| Formula | Symmetry | System | Functional | Remark | Calculated band gap [eV] |
|---|---|---|---|---|---|
| CaPbP2O8 | C2/c | - | GGA-PBEsol | doubtful | 1.50 |
| Sr2ScAuO6 | Fm-3m | - | HSE | - | 3.30 |
| Pb4CdTe5 | I4/mmm | (001)-plane biaxial strain: +2% | HSE | - | 0.67 |
| CaBi2O6 | P-31m | under biaxial strain of +1% in the (10-10) plane, other dimensions fixed | HSE | - | 2.68 |
| Hg2Cd4S3Se3 | P3m1 | (0001)-plane biaxial strain: +1.6% | r²SCAN | - | 0.40 |
| carbon dioxide (CO2) | Pbcn | - | DFT-LDA | - | 6.34 |
| Rb2Sc2Sb2S | I4/mmm | - | WC | - | 0.00 |
| CuRhF6 | R-3 | - | GGA-PBEsol | - | 0.00 |
| AgCu2AlTe4 | I-42m | - | r²SCAN | - | 0.00 |
| TaFe6Ga | P4/mmm | - | r²SCAN | - | 0.00 |
| Sr2BiSbO2Te3 | Cm | - | HSE | - | 1.05 |
| Mo2Re2S7Se | P3m1 | - | HSE06+D3(BJ) | - | 0.00 |